Computed values

| Crystal | Space group | Case | Functional | Remark | Result |
|---|---|---|---|---|---|
| Hf2OsAl3 | P63/mmc, no. 194 | - | hybrid DFT (HSE06) | - | average volume per atom 17 Å3/atom |
| D022 niobium trialuminide | I4/mmm, no. 139 | - | DFT (r2SCAN) | - | DOS within ~0.4 eV of E_F 0.161 states/eV per atom |
| zinc tin trioxide | - | free-standing 2D crystal, two layers, parallel, O over a deeper O | BEEF-vdW | - | bilayer E_bind per unit area 0.215 J/m² |
| Ti6CN2 | P-31m, no. 162 | - | HLE17 | - | DOS within ~0.4 eV of E_F 0.812 states/eV per atom; spin polarisation in the vicinity of the Fermi level -18.42 %; max. atomic spin moment m_s 0.332 μB |
| SnPbO2 | P4mm, no. 99 | 1 + 1 superlattice | r2SCAN+D3(BJ) | - | average volume per atom 18 Å3/atom |
| Na2RhSbSe4 | P21/m | 2 + 2 superlattice | PET-OMat-S (machine-learned potential) | - | heat of formation -0.6 eV atom⁻¹ |
| indium(I) oxide | - | free-standing 2D crystal, two layers, parallel, In over O | r2SCAN+D3(BJ) | - | calculated energy gap 0.0 eV |
| Re2AlGaSi2 | P4mm, no. 99 | 1 + 1 superlattice | PET-OMAD-S (machine-learned potential) | - | average volume per atom 13 Å3/atom |
| YBiIn2O6 | P-3m1, no. 164 | 1 + 1 superlattice | MACE-MPA-0 (machine-learned potential) | - | heat of formation -2.1 eV atom⁻¹ |
| CsGdSeS | P2/c, no. 13 | 2 + 2 superlattice | DFT (r2SCAN) | doubtful: it includes the strain energy of another functional's geometry | heat of formation -2.0 eV atom⁻¹ |
| Fe6AlCd | Pm-3, no. 200 | 1 + 1 superlattice | PBEsol+DMFT | - | largest paramagnetic-state d-shell local moment at long times 1.704 μB; largest equal-time local magnetic moment of any d shell 2.298 μB; mass enhancement m*/m 4.076 |
| VFe2Pt2 | C2/m, no. 12 | - | vdW-DF2 | doubtful | DOS within ~0.4 eV of E_F 1.132 states/eV per atom; spin polarisation in the vicinity of the Fermi level -21.22 %; max. atomic spin moment m_s 2.330 μB |